{"formula": "aqueous Sn-O scission with H2O2 as the etching species (no O-O cleavage, Sn(OH)-OSnOH cluster for SnO)", "case": "3 further explicit waters, etchant at 1 mol/L, an alternative to the lowest path found, direct path with no adduct", "xc": "ωB97M-V/SMD//B3LYP-D4", "remark": "this method missed its lab check; the metal has fewer neighbors than in many solids, so may react far more easily than its film; the metal may hold too few waters; ωB97M-V's barriers on metals are below measured ones; forms with a further bridge, which can be much lower, were left out", "Gibbs energy of activation at 25 °C taken as the largest increase from the reactants or any preceding minimum [kJ mol⁻¹]": 42.5}
{"formula": "the aqueous cleavage of the Ge-Ge bond of GeH2(GeH3)-GeH3 (a cluster model of germanium) by F⁻", "case": "2 further explicit waters, etchant at 1 mol/L, an alternative to the lowest path found, direct path with no adduct", "xc": "ωB97M-V/SMD//B3LYP-D4", "remark": "this method missed its lab check; rough, as a constrained structure stands in for a saddle; ωB97M-V's barriers for Ge and SiGe are far above those from measured etch rates", "Gibbs energy of activation at 25 °C taken as the largest increase from the reactants or any preceding minimum [kJ mol⁻¹]": 143.9}
{"formula": "the aqueous cleavage of the Si-O bond of Si(OSiH3)(OH)2-OSiH3 (a cluster model of SiO2) by acid hydrolysis with H3O⁺", "case": "4 further explicit waters, etchant at 1 mol/L, associative path", "xc": "LC-ωPBE-D3(BJ)/SMD//B3LYP-D4", "remark": "this method missed its lab check; probably too high, as the hydronium must stay beside the bond", "Gibbs energy of activation at 25 °C taken as the largest increase from the reactants or any preceding minimum [kJ mol⁻¹]": 79.6, "log10(k_Eyring/s⁻¹) per bond at 25 °C with 1 mol/L etchant": -1.2}
{"formula": "the aqueous cleavage of the Ge-Ge bond of GeH3-GeH3 (a cluster model of germanium) by NH2O⁻", "case": "3 further explicit waters, etchant at 1 mol/L, direct path with no adduct", "xc": "r2SCAN-D4/SMD//B3LYP-D4", "remark": "this method missed its lab check; ωB97M-V's barriers for Ge and SiGe are far above those from measured etch rates", "Gibbs energy of activation at 25 °C taken as the largest increase from the reactants or any preceding minimum [kJ mol⁻¹]": 107.3, "log10(k_Eyring/s⁻¹) per bond at 25 °C with 1 mol/L etchant": -6.0}
{"formula": "GeH(SiH3)(OH)-SiH3 + NH4⁺/F⁻ (aqueous Ge–Si cleavage, SiGe cluster model)", "case": "3 further explicit waters, etchant at 1 mol/L, its parts already together, direct path with no adduct", "xc": "ωB97M-V/SMD//B3LYP-D4", "remark": "this method missed its lab check; rough, as its top isn't a saddle; ωB97M-V's barriers for Ge and SiGe are far above those from measured etch rates", "Gibbs energy of activation at 25 °C taken as the largest increase from the reactants or any preceding minimum [kJ mol⁻¹]": 135.3, "log₁₀(k_TST/s⁻¹) per bond (25 °C, [preassociated etchant] = 1 M)": -10.9}
{"formula": "the aqueous cleavage of the Si-Br bond of Si(SiH3)3-Br (a cluster model of silicon after a halogen's etch) by F⁻", "case": "3 further explicit waters, etchant at 1 mol/L, associative path", "xc": "ωB97M-V/C-PCM//B3LYP-D4", "remark": "this method missed its lab check; rough, as its top isn't a saddle", "Gibbs energy of activation at 25 °C taken as the largest increase from the reactants or any preceding minimum [kJ mol⁻¹]": 41.7, "log10(k_Eyring/s⁻¹) per bond at 25 °C with 1 mol/L etchant": 5.5}
{"formula": "Si-N bond rupture at SiF2-NH in the SiF2NH(SiH2NH)3 ring by F⁻ in aqueous solution, as a cluster model of SiN_x", "case": "3 further explicit waters, etchant at 1 mol/L, associative path", "xc": "LC-ωPBE-D3(BJ)/SMD//B3LYP-D4", "remark": "this method missed its lab check; ωB97M-V's Si-N barriers are far below those from measured etch rates", "activation free energy at 25 °C (largest rise from the reactants or any earlier minimum, on or off the pathway) [kJ mol⁻¹]": 63.2, "log10(k_Eyring/s⁻¹) per bond at 25 °C with 1 mol/L etchant": 1.7}
{"formula": "the aqueous cleavage of the Si-O bond of Si(OH)2-O in the ring Si(OH)2O(SiH2O)3 (a cluster model of SiO2) by HF with HCl", "case": "3 further explicit waters, etchant at 1 mol/L, its parts already together, associative path", "xc": "r2SCAN-D4/SMD//B3LYP-D4", "remark": "this method missed its lab check", "Gibbs energy of activation at 25 °C taken as the largest increase from the reactants or any preceding minimum [kJ mol⁻¹]": 52.5, "log₁₀(k_TST/s⁻¹) per bond (25 °C, [preassociated etchant] = 1 M)": 3.6}
{"formula": "H3PO4 attack with Si–N bond breaking at the SiF2-NH site of a SiF2NH(SiH2NH)3 ring cluster representing silicon nitride in aqueous medium", "case": "3 further explicit waters, etchant at 1 mol/L, associative path", "xc": "r2SCAN-D4/SMD//B3LYP-D4", "remark": "this method missed its lab check; ωB97M-V's Si-N barriers are far below those from measured etch rates", "Gibbs energy of activation at 25 °C taken as the largest increase from the reactants or any preceding minimum [kJ mol⁻¹]": 45.7, "log10(k_Eyring/s⁻¹) per bond at 25 °C with 1 mol/L etchant": 4.8}
{"formula": "Si-H scission by NH2O⁻ (aq., Si(OSiH3)(SiH3)2-H cluster for native Si oxide)", "case": "3 further explicit waters, etchant at 1 mol/L, associative path", "xc": "ωB97M-V/C-PCM//B3LYP-D4", "remark": "this method missed its lab check", "Gibbs energy of activation at 25 °C taken as the largest increase from the reactants or any preceding minimum [kJ mol⁻¹]": 76.9, "log10(k_Eyring/s⁻¹) per bond at 25 °C with 1 mol/L etchant": -0.7}
{"formula": "Si nitride Si-N scission by H3PO4 (SiF3-N(SiH3)2 cluster, aqueous phase)", "case": "1 further explicit water, etchant at 1 mol/L, associative path", "xc": "ωB97M-V/C-PCM//B3LYP-D4", "remark": "this method missed its lab check; ωB97M-V's Si-N barriers are far below those from measured etch rates", "Gibbs energy of activation at 25 °C taken as the largest increase from the reactants or any preceding minimum [kJ mol⁻¹]": 47.1, "log10(k_Eyring/s⁻¹) per bond at 25 °C with 1 mol/L etchant": 4.5}
{"formula": "aqueous cleavage of the Si-H bond of Si(OH)3-H by OH⁻ with N(CH3)4⁺", "case": "3 further explicit waters, etchant at 1 mol/L, its parts already together, associative path", "xc": "ωB97M-V/SMD//B3LYP-D4", "remark": "this method missed its lab check; B3LYP-D4 and ωB97M-V disagree, so the saddle may be misplaced", "Gibbs energy of activation at 25 °C taken as the largest increase from the reactants or any preceding minimum [kJ mol⁻¹]": 51.3, "log₁₀(k_TST/s⁻¹) per bond (25 °C, [preassociated etchant] = 1 M)": 3.8}
{"formula": "oxidation of the Si-Si bond in the silicon cluster model SiHF2-SiH3 by aqueous H2O2/NH3", "case": "3 further explicit waters, etchant at 1 mol/L, its parts already together, multistep oxidation", "xc": "PBE0-D3(BJ)/SMD//B3LYP-D4", "remark": "this method missed its lab check", "Gibbs energy of activation at 25 °C taken as the largest increase from the reactants or any preceding minimum [kJ mol⁻¹]": 32.0, "log₁₀(k_TST/s⁻¹) per bond (25 °C, [preassociated etchant] = 1 M)": 7.2}
{"formula": "the aqueous cleavage of the Zr-O bond of Zr(OH)F2-OZr(OH)3 (a cluster model of ZrO2) by HF with H3O⁺", "case": "3 further explicit waters, etchant at 1 mol/L, its parts already together, a path on which the metal first binds the new group", "xc": "PBE0-D3(BJ)/SMD//B3LYP-D4", "remark": "this method missed its lab check; the metal has fewer neighbors than in many solids, so may react far more easily than its film; the metal may hold too few waters; ωB97M-V's barriers on metals are below measured ones; forms with a further bridge, which can be much lower, were left out", "Gibbs energy of activation at 25 °C taken as the largest increase from the reactants or any preceding minimum [kJ mol⁻¹]": 57.8, "log₁₀(k_TST/s⁻¹) per bond (25 °C, [preassociated etchant] = 1 M)": 2.7}
{"formula": "B–N bond rupture of B(NH2)(OH)–NHB(NH2)2, a boron nitride cluster model, by water-solvated HF", "case": "3 further explicit waters, etchant at 1 mol/L, associative path", "xc": "r2SCAN-D4/SMD//B3LYP-D4", "remark": "this method missed its lab check; probably overstates the barrier, as another protonated group would leave first", "Gibbs energy of activation at 25 °C taken as the largest increase from the reactants or any preceding minimum [kJ mol⁻¹]": 36.0, "log10(k_Eyring/s⁻¹) per bond at 25 °C with 1 mol/L etchant": 6.5}
{"formula": "reaction of HBr with Cd(OH)(H2O)2–SeH (model compound for CdSe) that cleaves the Cd–Se linkage in aqueous solution", "case": "3 further explicit waters, etchant at 1 mol/L, its parts already together, a path on which the metal first binds the new group", "xc": "LC-ωPBE-D3(BJ)/SMD//B3LYP-D4", "remark": "this method missed its lab check; the metal has fewer neighbors than in many solids, so may react far more easily than its film; the metal may hold too few waters; ωB97M-V's barriers on metals are below measured ones", "Gibbs energy of activation at 25 °C taken as the largest increase from the reactants or any preceding minimum [kJ mol⁻¹]": 50.3, "log₁₀(k_TST/s⁻¹) per bond (25 °C, [preassociated etchant] = 1 M)": 4.0}
{"formula": "Si–O bond breaking by H2O in the presence of assisting H3PO4 in aqueous solution for Si(C6H5)(OH)2–OSiH3, a cluster model of a low-k film or silane monolayer", "case": "3 further explicit waters, etchant at 1 mol/L, an alternative to the lowest path found, associative path", "xc": "r2SCAN-D4/SMD//B3LYP-D4", "remark": "this method missed its lab check", "Gibbs energy of activation at 25 °C taken as the largest increase from the reactants or any preceding minimum [kJ mol⁻¹]": 73.8}
{"formula": "Si(GeH3)(SiH3)(OH)-GeH3 + CH3C(O)OOH reaction in water (Si-Ge bond oxidation, cluster model of SiGe)", "case": "3 further explicit waters, etchant at 1 mol/L, multistep oxidation", "xc": "r2SCAN-D4/SMD//B3LYP-D4", "remark": "this method missed its lab check; ωB97M-V's barriers for Ge and SiGe are far above those from measured etch rates", "Gibbs energy of activation at 25 °C taken as the largest increase from the reactants or any preceding minimum [kJ mol⁻¹]": 63.6, "log10(k_Eyring/s⁻¹) per bond at 25 °C with 1 mol/L etchant": 1.6}
{"formula": "the aqueous cleavage of the In-O bond of InCl2(H2O)-OIn(OH)2(H2O) (a cluster model of In2O3) by F⁻", "case": "3 further explicit waters, etchant at 1 mol/L, an alternative to the lowest path found, a path on which the metal first binds the new group", "xc": "LC-ωPBE-D3(BJ)/SMD//B3LYP-D4", "remark": "this method missed its lab check; the metal has fewer neighbors than in many solids, so may react far more easily than its film; the metal may hold too few waters; ωB97M-V's barriers on metals are below measured ones; forms with a further bridge, which can be much lower, were left out", "Gibbs energy of activation at 25 °C taken as the largest increase from the reactants or any preceding minimum [kJ mol⁻¹]": 52.2}
{"formula": "Si–Si bond rupture in aqueous medium with HF2⁻ as the etching species (silicon represented by the cluster SiH(SiH3)2–SiH3)", "case": "4 further explicit waters, etchant at 1 mol/L, an alternative to the lowest path found, associative path", "xc": "LC-ωPBE-D3(BJ)/SMD//B3LYP-D4", "remark": "this method missed its lab check; rough, as a constrained structure stands in for a saddle", "Gibbs energy of activation at 25 °C taken as the largest increase from the reactants or any preceding minimum [kJ mol⁻¹]": 141.6}
{"formula": "neutral aqueous hydrolysis of Si(OH)3-F at the Si–F bond", "case": "no further explicit waters, etchant at 1 mol/L, associative path", "xc": "r2SCAN-D4/SMD//B3LYP-D4", "remark": "this method missed its lab check", "Gibbs energy of activation at 25 °C taken as the largest increase from the reactants or any preceding minimum [kJ mol⁻¹]": 126.0, "lg(k/s⁻¹) per bond from Eyring theory in pure H2O at 25 °C": -9.3}
{"formula": "the aqueous cleavage of the Si-Si bond of SiH(NH2)2-SiH3 (a cluster model of silicon-rich nitride) by HF", "case": "3 further explicit waters, etchant at 1 mol/L, associative path", "xc": "ωB97M-V/SMD//B3LYP-D4", "remark": "this method missed its lab check; probably overstates the barrier, as another protonated group would leave first", "Gibbs energy of activation at 25 °C taken as the largest increase from the reactants or any preceding minimum [kJ mol⁻¹]": 60.6, "log10(k_Eyring/s⁻¹) per bond at 25 °C with 1 mol/L etchant": 2.2, "Eyring log(k2/M⁻¹ s⁻¹) per bond at 25 °C and infinite dilution": 9.8}
{"formula": "neutral aqueous hydrolysis of Si(SiH3)3-H (a molecular model of silicon) at the Si–H bond", "case": "no further explicit waters, etchant at 1 mol/L, direct path with no adduct", "xc": "LC-ωPBE-D3(BJ)/SMD//B3LYP-D4", "remark": "this method missed its lab check", "Gibbs energy of activation at 25 °C taken as the largest increase from the reactants or any preceding minimum [kJ mol⁻¹]": 195.0, "lg(k/s⁻¹) per bond from Eyring theory in pure H2O at 25 °C": -21.4}
{"formula": "aqueous cleavage of the Si-Br bond of Si(SiH3)3-Br (a cluster model of silicon after a halogen's etch) by HO2⁻ (keeping its O-O bond)", "case": "3 further explicit waters, etchant at 1 mol/L, an alternative to the lowest path found, associative path", "xc": "ωB97M-V/C-PCM//B3LYP-D4", "remark": "this method missed its lab check; rough, as a constrained structure stands in for a saddle", "Gibbs energy of activation at 25 °C taken as the largest increase from the reactants or any preceding minimum [kJ mol⁻¹]": 26.1}